| Compound | Functional | Remark | Energy relative to the bulk rutile (P42/mnm) phase [meV per cation] |
|---|---|---|---|
| bulk α-PbO2-type (Pbcn) TiO2 | LDA on r2SCAN+rVV10 geometries | not checked against measurements; these methods wrongly put other TiO2 phases below rutile | -28.2 |